Calculated properties

Within r²SCAN+SOC, the (110) facet of Ir-Rh compound Ir4Rh (I4/m, No. 87) (4.3 Å slab) is found to have a theoretical band-gap energy of 0.00 eV.
Within DFT-r2SCAN, the (100) facet of hafnium nitride Hf5N4 (I4/m, No. 87) (3.5 Å slab) is found to have a surface formation energy of 2.28 J m-2.